Simulation summary

[r²SCAN+rVV10] rutile modification of TiO2, (111) epilayer at 50% of the pseudomorphic strain on WO2, SG C2/c (remark: not checked against measurements): deformation energy vs. the unstressed lattice = 31.7 meV per formula unit, mean in-plane stress σ_∥ (tension positive) = 5.5 GPa, imposed in-plane lattice strain via the basal cell edge (+ = tensile) = 3.31 %, in-plane strain imposed via lattice parameter c (positive = tensile) = -3.03 %